| Formula | Case | Functional | Remark | lg of the substrate-to-substrate uptake rate ratio, W(110) divided by Si3N4, T = 150 °C |
|---|---|---|---|---|
| bare W(110) versus amorphous Si3N4 with 4.3 NH2 and 4.3 NH per nm² | initial uptake of tetrakis(ethylmethylamido)hafnium after the inhibitor trimethoxy(propyl)silane (100 Pa; a full layer wherever it stays), precursor at 10 Pa | transition-state theory on optB88-vdW//r2SCAN+rVV10 (no better than guessing on published processes) | r2SCAN+rVV10 missed its lab check on sticking probabilities; first steps on ideal surfaces, not a film's selectivity; one patch of a glass that a learned potential made; the slab has a lower form; this approach missed its lab check on selectivity | -13.0 |